First-principles data

Y<sub>36</sub>Mo<sub>5</sub>SeO<sub>72</sub> [#2] by r²SCAN -> E<sub>form</sub> -3.51 eV/atom
MnPt<sub>4</sub>Zn<sub>3</sub> [#123] by r²SCAN -> E<sub>form</sub> -0.66 eV/atom
Cs<sub>2</sub>NaGdI<sub>6</sub> [#225] by r²SCAN -> E<sub>form</sub> -1.69 eV/atom
ThMgIn<sub>2</sub> [#123] by r²SCAN -> E<sub>form</sub> -0.37 eV/atom
Mn5B3 [I4/mcm] by r²SCAN -> E<sub>form</sub> -0.31 eV/atom
LaEu<sub>4</sub>O<sub>5</sub> [#139] by r²SCAN -> E<sub>form</sub> -3.03 eV/atom
Li<sub>7</sub>O<sub>2</sub>Br<sub>2</sub>Cl [#139] by r²SCAN -> E<sub>form</sub> -1.90 eV/atom
Cd12Zn4TeS15 [R3m] by r²SCANh -> E<sub>form</sub> -0.85 eV/atom
Cu<sub>8</sub>Cd<sub>4</sub>Sn<sub>3</sub>RuTe<sub>8</sub>Se<sub>8</sub> [#44] by r²SCAN+rVV10 -> E<sub>form</sub> -0.27 eV/atom
SrAg3As2 [P-3m1] by r²SCAN+rVV10 -> E<sub>form</sub> -0.38 eV/atom
CoAl<sub>31</sub>O<sub>48</sub> [#146] by r²SCAN -> E<sub>form</sub> -3.24 eV/atom
Hf<sub>2</sub>CS MAX phase by r²SCAN -> E<sub>form</sub> -1.49 eV/atom
Zr<sub>16</sub>Ta<sub>8</sub>CuC<sub>16</sub> [#2], spin polarisation off by r²SCAN -> E<sub>form</sub> -0.76 eV/atom
CaBeS<sub>2</sub> [#122] by HSE06 -> E<sub>form</sub> -1.57 eV/atom
zinc-blende GaAs [F-43m] by r²SCAN+rVV10 -> E<sub>form</sub> -0.44 eV/atom [experiment: formation enthalpy = -71 kJ/mol]
Nb<sub>3</sub>Pd [#223] by r²SCAN -> E<sub>form</sub> -0.17 eV/atom
Bi<sub>3</sub>InS<sub>6</sub> [#160] by r²SCAN -> E<sub>form</sub> -0.48 eV/atom
SrLi<sub>2</sub>SiTe<sub>4</sub> [I-42m] by HSE06+D3 -> E<sub>form</sub> -0.99 eV/atom
KLuZnTe3 [Cmcm] by r²SCAN+rVV10 -> E<sub>form</sub> -1.22 eV/atom
ZrMo<sub>2</sub>O<sub>8</sub> [#12] by vdW-DF-cx -> E<sub>form</sub> -2.40 eV/atom
Sr<sub>3</sub>ZnSn<sub>2</sub> [#62] by r²SCAN -> E<sub>form</sub> -0.65 eV/atom
Ba<sub>7</sub>Sr<sub>8</sub>Pb(O<sub>2</sub>)<sub>16</sub> [#1] by r²SCAN -> E<sub>form</sub> -1.98 eV/atom
Y<sub>2</sub>HfCu<sub>4</sub>Ge<sub>4</sub> [#44] by r²SCAN -> E<sub>form</sub> -0.60 eV/atom
Li<sub>2</sub>Ni<sub>4</sub>Si<sub>4</sub>O<sub>13</sub> [#2] by r²SCAN+U -> E<sub>form</sub> -2.35 eV/atom
PdV<sub>47</sub>N<sub>24</sub> [#8] by r²SCAN -> E<sub>form</sub> -1.05 eV/atom
ErZrN<sub>2</sub> [#166] by r²SCAN -> E<sub>form</sub> -2.04 eV/atom
MoSb<sub>2</sub> [#12] by r²SCAN -> E<sub>form</sub> 0.01 eV/atom
RbW2O6 [R3m] by r²SCAN -> E<sub>form</sub> -2.32 eV/atom
NdGaSb<sub>2</sub> [#122] by r²SCAN -> E<sub>form</sub> -0.77 eV/atom
Zr<sub>3</sub>AsN [#63] by r²SCAN -> E<sub>form</sub> -1.45 eV/atom
BiPd<sub>2</sub>O<sub>4</sub> [#2] by r²SCAN -> E<sub>form</sub> -0.86 eV/atom
Zr<sub>6</sub>O [#162], spin polarisation off by r²SCAN -> E<sub>form</sub> -0.86 eV/atom